DFT results

Q: What does r2SCAN meta-GGA give for Ca3In2Ga (P-3m1)?
A: The average QTAIM charge of Ca is 1.31 e, the average QTAIM charge of In is -1.28 e and the average QTAIM charge of Ga is -1.35 e.

Q: What does r2SCAN meta-GGA give for LaAu$_{11}$Zn (C2/m, no. 12)?
A: The average QTAIM charge of La is 1.82 e, the average QTAIM charge of Au is -0.23 e and the average QTAIM charge of Zn is 0.66 e.

Task: estimate the r2SCAN meta-GGA result for BiNb$_{6}$S$_{8}$ (P-3, no. 147).
Answer: average QTAIM charge of Bi 0.64 e, average QTAIM charge of Nb 1.37 e and average QTAIM charge of S -1.11 e

Task: estimate the r2SCAN meta-GGA result for Ta$_{2}$NbMn$_{3}$ (P4/mmm, no. 123).
Answer: average QTAIM charge of Ta 0.73 e, average QTAIM charge of Nb 0.76 e and average QTAIM charge of Mn -0.74 e

Task: estimate the r2SCAN+rVV10 result for GaTeI (P21/c).
Answer: average QTAIM charge of Ga 0.78 e, average QTAIM charge of Te -0.36 e and average QTAIM charge of I -0.42 e

Task: estimate the r2SCAN meta-GGA result for ZnSnO$_{2}$ (C2/m, no. 12).
Answer: average QTAIM charge of Zn 1.30 e, average QTAIM charge of Sn 1.31 e and average QTAIM charge of O -1.30 e

Task: estimate the r2SCAN meta-GGA result for YAgGa (P-6m2, no. 187).
Answer: average QTAIM charge of Y 1.68 e, average QTAIM charge of Ag -1.00 e and average QTAIM charge of Ga -0.68 e

Q: What does r2SCAN meta-GGA give for YZrCo8B2 (Cmmm)?
A: The average QTAIM charge of Y is 1.67 e, the average QTAIM charge of Zr is 1.67 e, the average QTAIM charge of Co is -0.29 e and the average QTAIM charge of B is -0.52 e.

Task: estimate the r2SCAN+U result for CaFeGe$_{2}$O$_{6}$ (P2$_{1}$/c, no. 14).
Answer: average QTAIM charge of Ca 1.65 e, average QTAIM charge of Fe 1.49 e, average QTAIM charge of Ge 2.46 e and average QTAIM charge of O -1.34 e

Q: What does r2SCAN meta-GGA give for LaCoIr (C2/m, no. 12)?
A: The average QTAIM charge of La is 1.32 e, the average QTAIM charge of Co is -0.11 e and the average QTAIM charge of Ir is -1.21 e.

Q: What does r2SCAN meta-GGA give for BiCdVO$_{5}$ (Pna2$_{1}$, no. 33)?
A: The average QTAIM charge of Bi is 2.00 e, the average QTAIM charge of Cd is 1.39 e, the average QTAIM charge of V is 2.26 e and the average QTAIM charge of O is -1.13 e.

Task: estimate the r2SCAN meta-GGA result for K$_{2}$BeO$_{2}$ (P2$_{1}$/c, no. 14).
Answer: average QTAIM charge of K 0.82 e, average QTAIM charge of Be 1.72 e and average QTAIM charge of O -1.68 e